Calculated properties

HSE06 on r²SCAN+rVV10 geometries predicts that 3L MoS2 (AbA CaC AbA) (stacking read from the bottom up, capitals denote anions, perpendicular displacement field D/ε0, positive from bottom to top, ions clamped) (remark: not checked against measurements) has a theoretical bandgap (applied E-field = -2 V/nm) of 1.352 eV, a theoretical bandgap (applied E-field = 0 V/nm) of 1.587 eV and a theoretical bandgap (applied E-field = 2 V/nm) of 1.352 eV.
HSE06 on r²SCAN+rVV10 geometries gives a 3-layer stack of InSe in AbbA BccB AbbA stacking (stacking read from the bottom up, capitals denote anions, perpendicular displacement field D/ε0, positive from bottom to top, ions clamped) (remark: not checked against measurements) a theoretical bandgap (applied E-field = -2 V/nm) of 1.491 eV, a theoretical bandgap (applied E-field = 0 V/nm) of 1.630 eV and a theoretical bandgap (applied E-field = 2 V/nm) of 1.491 eV.
HSE06 on r²SCAN+rVV10 geometries gives an α-In2Se3-type monolayer of Ga2S3 in its polar form (the polar form is taken with its fourfold metal below and sixfold above, in an applied vertical field D/ε0, positive upward, atoms held fixed) (remark: not checked against measurements) a theoretical bandgap (applied E-field = -2 V/nm) of 2.787 eV, a theoretical bandgap (applied E-field = 0 V/nm) of 2.755 eV and a theoretical bandgap (applied E-field = 2 V/nm) of 2.696 eV.
HSE06 on r²SCAN+rVV10 geometries gives bilayer SnSe2 (antiparallel, AbC AcB stacking) (stacking read from the bottom up, capitals denote anions, perpendicular displacement field D/ε0, positive from bottom to top, ions clamped) (remark: not checked against measurements) a theoretical bandgap (applied E-field = -2 V/nm) of 1.206 eV, a theoretical bandgap (applied E-field = 0 V/nm) of 1.318 eV and a theoretical bandgap (applied E-field = 2 V/nm) of 1.258 eV.